Simulation summary

Ga₄Si₃GeTe₄ [Cm, no. 8] | rVV10 | VRH shear modulus G: 21.95 GPa | VRH-averaged elastic modulus E: 54.25 GPa | max. Γ phonon freq. (computed cell): 416.4 1/cm | formation energy referenced to the R-3m phases of GaGeTe and GaSiTe: 2.438 meV per atom | polycrystalline Poisson's ratio ν (Hill average): 0.236
HfNb₂CN₂ [I4mm, no. 107] | MACE-MPA-0 (machine-learned potential) | VRH shear modulus G: 132.8 GPa | VRH-averaged elastic modulus E: 346.7 GPa | elastic constant C11: 498.5 GPa | elastic constant C12: 268.4 GPa | elastic constant C13: 157.4 GPa | elastic constant C33: 519.6 GPa
Ca₆SiGeO₂ [Fm-3m, no. 225] | SevenNet-l3i5 (machine-learned potential) | VRH shear modulus G: 37.78 GPa | VRH-averaged elastic modulus E: 96.06 GPa | max. Γ phonon freq. (computed cell): 318.6 1/cm | polycrystalline Poisson's ratio ν (Hill average): 0.271 | isotropic aggregate VP: 6.419 km s⁻¹ | S-wave velocity of the polycrystalline material: 3.596 km s⁻¹
Li₄HCl₂Br [P2/m, no. 10] | PET-OMAD-S+D3(BJ) (machine-learned potential) | VRH shear modulus G: 24.57 GPa | VRH-averaged elastic modulus E: 59.60 GPa | polycrystalline Poisson's ratio ν (Hill average): 0.213 | isotropic aggregate VP: 5.235 km s⁻¹ | S-wave velocity of the polycrystalline material: 3.162 km s⁻¹ | ΘD (elastic): 420.4 K
InGa3Sb4 [I-42m] | PET-OMAD-S+D3(BJ) (machine-learned potential) | VRH shear modulus G: 24.38 GPa | VRH-averaged elastic modulus E: 62.99 GPa | elastic constant C11: 71.28 GPa | elastic constant C12: 40.57 GPa | elastic constant C13: 39.84 GPa | elastic constant C33: 70.44 GPa
HgBe7S5Se3 [P3m1] | PET-OMat-S+D3(BJ) (machine-learned potential) | VRH shear modulus G: 49.63 GPa | VRH-averaged elastic modulus E: 124.3 GPa | elastic constant C11: 147.7 GPa | elastic constant C12: 49.24 GPa | elastic constant C13: 41.53 GPa | elastic constant C33: 196.3 GPa
Ba₂Sr₂In₃GaAl₄ [I4mm, no. 107] | PET-OMat-S (machine-learned potential) | VRH shear modulus G: 16.68 GPa | VRH-averaged elastic modulus E: 42.10 GPa | max. Γ phonon freq. (computed cell): 230.4 1/cm | formation energy referenced to the P4mm phases of BaSrGa₂Al₂ and BaSrIn₂Al₂: 2.662 meV per atom | polycrystalline Poisson's ratio ν (Hill average): 0.262 | isotropic aggregate VP: 3.389 km s⁻¹
LiAg₂NbS₄ [P-42m, no. 111] | PET-OMat-S (machine-learned potential) | VRH shear modulus G: 16.65 GPa | VRH-averaged elastic modulus E: 39.77 GPa | elastic constant C11: 60.34 GPa | elastic constant C12: 6.44 GPa | elastic constant C13: 6.73 GPa | elastic constant C33: 38.49 GPa
La₂AgAl₇ [P-4m2, no. 115] | PET-MAD-S 1.6 (machine-learned potential) | VRH shear modulus G: 41.35 GPa | VRH-averaged elastic modulus E: 105.7 GPa | elastic constant C11: 134.4 GPa | elastic constant C12: 39.54 GPa | elastic constant C13: 60.79 GPa | elastic constant C33: 125.3 GPa
Zn₂SnTe₃Se [Cm, no. 8] | PET-MAD-S 1.6 (machine-learned potential) | VRH shear modulus G: 20.33 GPa | VRH-averaged elastic modulus E: 51.25 GPa | max. Γ phonon freq. (computed cell): 206.2 1/cm | formation energy referenced to the P-42m phases of Zn₂SnSe₄ and Zn₂SnTe₄: 8.734 meV per atom | polycrystalline Poisson's ratio ν (Hill average): 0.260 | isotropic aggregate VP: 3.375 km s⁻¹
B₃AlP₃Sb [Cm, no. 8] | SevenNet-l3i5 (machine-learned potential) | VRH shear modulus G: 65.74 GPa | VRH-averaged elastic modulus E: 166.3 GPa | polycrystalline Poisson's ratio ν (Hill average): 0.265 | empirically estimated Vickers hardness: 9.927 GPa | isotropic aggregate VP: 7.380 km s⁻¹ | S-wave velocity of the polycrystalline material: 4.176 km s⁻¹
CsK2I3 [P-3m1] | PET-MAD-S 1.6+D3(BJ) (machine-learned potential) | VRH shear modulus G: 6.37 GPa | VRH-averaged elastic modulus E: 16.24 GPa | elastic constant C11: 19.35 GPa | elastic constant C12: 5.53 GPa | elastic constant C13: 10.17 GPa | elastic constant C33: 18.41 GPa
AgTlSe₂O₈ [C2/m, no. 12] | PET-MAD-S 1.6 (machine-learned potential) | VRH shear modulus G: 14.52 GPa | VRH-averaged elastic modulus E: 37.87 GPa | polycrystalline Poisson's ratio ν (Hill average): 0.304 | isotropic aggregate VP: 3.072 km s⁻¹ | S-wave velocity of the polycrystalline material: 1.630 km s⁻¹ | ΘD (elastic): 219.2 K
Hf₂CrRh [P4/mmm, no. 123] | PET-OMat-S (machine-learned potential) | VRH shear modulus G: 62.45 GPa | VRH-averaged elastic modulus E: 165.1 GPa | elastic constant C11: 225.4 GPa | elastic constant C12: 124.6 GPa | elastic constant C13: 112.8 GPa | elastic constant C33: 240.0 GPa
Hg₄TeSe₃ [P-43m, no. 215] | DFT-PBEsol | VRH shear modulus G: 13.79 GPa | VRH-averaged elastic modulus E: 37.79 GPa | max. Γ phonon freq. (computed cell): 161.8 1/cm | formation energy referenced to the F-43m phases of HgTe and HgSe: 8.362 meV per atom | polycrystalline Poisson's ratio ν (Hill average): 0.370 | isotropic aggregate VP: 2.892 km s⁻¹
Ta₂NbAsP₂ [Cc, no. 9] | DFT-PBEsol | VRH shear modulus G: 115.8 GPa | VRH-averaged elastic modulus E: 292.1 GPa | max. Γ phonon freq. (computed cell): 409.1 1/cm | formation energy referenced to the Fdd2 phases of Nb₃AsP₂ and Ta₃AsP₂: -1.346 meV per atom | polycrystalline Poisson's ratio ν (Hill average): 0.261 | isotropic aggregate VP: 5.917 km s⁻¹
TiWP [Pmmn, no. 59] | MACE-MPA-0 (machine-learned potential) | VRH shear modulus G: 78.55 GPa | VRH-averaged elastic modulus E: 213.7 GPa | polycrystalline Poisson's ratio ν (Hill average): 0.361 | isotropic aggregate VP: 6.101 km s⁻¹ | S-wave velocity of the polycrystalline material: 2.849 km s⁻¹ | ΘD (elastic): 387.0 K
Ag₂Ni₃In [R-3m, no. 166] | PET-OMat-S (machine-learned potential) | VRH shear modulus G: 38.37 GPa | VRH-averaged elastic modulus E: 103.7 GPa | elastic constant C11: 173.2 GPa | elastic constant C12: 98.02 GPa | elastic constant C13: 85.67 GPa | elastic constant C33: 160.4 GPa
CoNiCuAl₃ [P3m1, no. 156] | EAM (force field) | VRH shear modulus G: 22.23 GPa | VRH-averaged elastic modulus E: 61.43 GPa | elastic constant C11: 151.2 GPa | elastic constant C12: 65.04 GPa | elastic constant C13: 43.53 GPa | elastic constant C33: 170.6 GPa
Ag4Zn [Immm] | PET-MAD-S 1.6 (machine-learned potential) | VRH shear modulus G: 25.80 GPa | VRH-averaged elastic modulus E: 70.43 GPa | polycrystalline Poisson's ratio ν (Hill average): 0.365 | isotropic aggregate VP: 3.508 km s⁻¹ | S-wave velocity of the polycrystalline material: 1.617 km s⁻¹ | ΘD (elastic): 212.1 K
Sr2HgAs2 [Cmc21] | DFT-PBEsol | VRH shear modulus G: 25.00 GPa | VRH-averaged elastic modulus E: 62.92 GPa | max. Γ phonon freq. (computed cell): 172.2 1/cm | polycrystalline Poisson's ratio ν (Hill average): 0.259 | isotropic aggregate VP: 3.501 km s⁻¹ | S-wave velocity of the polycrystalline material: 1.998 km s⁻¹
Ag₅AuIn₂ [I4/mmm, no. 139] | PET-OMAD-S (machine-learned potential) | VRH shear modulus G: 20.73 GPa | VRH-averaged elastic modulus E: 58.06 GPa | elastic constant C11: 140.1 GPa | elastic constant C12: 68.23 GPa | elastic constant C13: 86.59 GPa | elastic constant C33: 114.1 GPa
TiCoSi [P4/nmm, no. 129] | SevenNet-l3i5 (machine-learned potential) | VRH shear modulus G: 48.62 GPa | VRH-averaged elastic modulus E: 131.7 GPa | elastic constant C11: 197.3 GPa | elastic constant C12: 140.7 GPa | elastic constant C13: 124.6 GPa | elastic constant C33: 190.1 GPa
TiCrIr₆ [P4/mmm, no. 123] | PET-OMat-S (machine-learned potential) | VRH shear modulus G: 192.8 GPa | VRH-averaged elastic modulus E: 474.6 GPa | elastic constant C11: 573.4 GPa | elastic constant C12: 100.3 GPa | elastic constant C13: 204.5 GPa | elastic constant C33: 474.9 GPa